NaSrAlH6 [F-43m], shear strain of +4.5% between the [001] and [110] directions | DFT (PBEsol) (remark: without LO-TO splitting) | highest phonon wavenumber at q = 0 (without LO–TO splitting) 1509 1/cm
Re2CoGa [F-43m], in the unit cell of Mn2CoGa | DFT (PBEsol) | lowest optical-branch frequency at the BZ center (negative for an imaginary mode) 218.1 1/cm
AuBiS2 [R-3m] | DFT (PBEsol) | second-order elastic constant C13 57.64 GPa | second-order elastic constant C33 157.4 GPa | second-order elastic constant C44 4.22 GPa | Poisson's ratio from the Hill-averaged bulk and shear moduli 0.418 | longitudinal sound velocity vl (polycrystalline) 3.024 km/s | vt (polycrystal) 1.133 km/s
Ti2PtPd [Cmmm] | DFT (r2SCAN) | volume per atom 15 Å³ per atom